DFT-HSE06 gives ordered Cs0.5Rb0.5I0.25Br0.75 [Cm] (remark: doubtful: it includes the strain energy of another functional's geometry) an energy of mixing from CsRbBr2 and CsRbI2 in the P-6m2 structure of 6.006 meV/atom.